Compound; Space group; Theory; Magnetic moment per atom [μB per atom]
ThSb; Fm-3m; r2SCAN+rVV10; 0.00
HgPt; R-3m; DFT (r2SCAN); 0.00
marcasite-type RuP2; -; DFT (r2SCAN); 0.00
K2SeO3; P-3; hybrid DFT (HSE06); 0.00
CdLiNaSe2; P3m1; DFT (r2SCAN); 0.00
Rb2TeO3; C2/m; hybrid DFT (HSE06); 0.00
NiYbH3; Pm-3m; DFT (r2SCAN); 0.00
GaAl3; Pm-3m; DFT (r2SCAN); 0.00
CdMg3; P63/mmc; DFT (r2SCAN); 0.00
YOI; C2/m; r2SCAN+D4; 0.00
Tl2CdSnTe4; I-42m; r2SCAN+rVV10; 0.00
Cs2SiF6; Fm-3m; DFT (r2SCAN); 0.00
BeHfSi; P63/mmc; DFT (r2SCAN); 0.00
antiperovskite InSc3N; Pm-3m; DFT (r2SCAN); 0.00
SrNiH3; Pm-3m; DFT (r2SCAN); 0.00
GaK3F6; Fm-3m; DFT (r2SCAN); 0.00